rutile tin dioxide (space group No. 136), (Zn_{Sn}–N_{O}) defect complex, charge 0, spin 1/2, about C1 symmetry, nucleus: Sn with 5 O at 2.02 to 2.11 Å and 1 N at 2.16 Å, 2.16 Å from the atom with the most spin by DD-PBE0 on HSE06 geometries (remark: the isotropic part lacks core polarization) -> a_iso(¹¹⁹Sn) 299 MHz, anisotropic part (A∥ − a)/2 of the ¹¹⁹Sn hyperfine interaction 9.29 MHz